[r²SCAN molecular dynamics] ordered In₀.₅Ga₀.₅As, knocked-on indium atom, CuAu-ordered ZB, knock-on atom with 4 As neighbours, 144-atom box at 0 K, near-[1̄1̄1̄] recoil (≈3° off), 67° off the nearest bond, undeflected path passing 2.1 Å from the As atom 4.3 Å ahead, single 9.09 eV recoil run: number of arsenic vacancies remaining = 0.00, number of gallium vacancies remaining = 0.00, number of indium vacancies remaining = 1, number of displaced atoms remaining (interstitial, off-site or antisite) = 1, number of atoms relocated to another lattice site of their own species = 0.00, final PKA displacement = 4.9 Å